HSEsol run on Rb₂IBr (space group P4/mmm) (remark: doubtful: it includes the strain energy of another functional's geometry) finished: enthalpy of mixing ΔH_mix from the Fm3̄m end members RbI and RbBr = 17.09 meV/atom